First-principles data

Fr5CuO2Te [P4/mmm] by DFT (PBEsol) (remark: doubtful: the gap is so narrow that the bands may be inverted) -> electron effective mass 0.35 m₀
K2Li2MgZnTe4 [Cm] by vdW-DF-C09 -> electron effective mass 0.18 m₀
Tl2PdO2 [Cmc2_1] by HSE06 hybrid DFT (remark: doubtful: it relaxed to a cell whose proportions differ from the given one's by over 8%) -> electron effective mass 0.33 m₀
SrZnC2N4 [Cmcm] by r2SCAN meta-GGA -> electron effective mass 1.04 m₀
MgZn3SeTe2S [Pm] by TASK -> electron effective mass 0.21 m₀
Zn2InGa3O8 [R-3m] by WC -> electron effective mass 0.22 m₀
CsLiPbF6 [P312] by optB88-vdW -> electron effective mass 1.17 m₀
Ge3SeTe2 [C2/c] by r2SCAN meta-GGA (remark: doubtful: the gap is so narrow that the bands may be inverted) -> electron effective mass 0.04 m₀
Mg4Bi2O [I4/mmm] by r²SCAN+rVV10 (remark: doubtful: the gap is so narrow that the bands may be inverted) -> electron effective mass 0.23 m₀
Al4P2BiSb [P-4m2] by DFT (PBEsol) (remark: doubtful: the gap is so narrow that the bands may be inverted) -> electron effective mass 0.25 m₀
LiIrSSe [R3m] by MS-PBEl -> electron effective mass 0.33 m₀
ZnSiN2 (zinc silicon nitride) [I-42d] by HSE06 hybrid DFT -> electron effective mass 0.36 m₀
Ca2SnGeS4 [P2/m] by r2SCAN meta-GGA -> electron effective mass 0.31 m₀
CaSnAs2 [I-42d] by DFT-LDA -> electron effective mass 0.14 m₀
Rb2PdF3Br [Amm2] by r2SCAN meta-GGA (remark: doubtful) -> electron effective mass 1.56 m₀
CdB2SiO6 [R-3] by r2SCAN meta-GGA -> electron effective mass 0.57 m₀